Computed values

LDA predicts that KGeP [P3m1, trigonal] has a formation energy of -0.33 eV/atom.

revTPSS predicts that Mo2RuNi [Pmmm, orthorhombic] has a formation energy of 0.03 eV/atom.

TPSS gives CaAgMgSi2 [I-4m2, tetragonal] a formation energy of -0.34 eV/atom.

LDA predicts that BiSbS2Br2 [P-1, triclinic] (remark: doubtful: it includes the strain energy of another functional's geometry) has a formation energy of -0.67 eV/atom.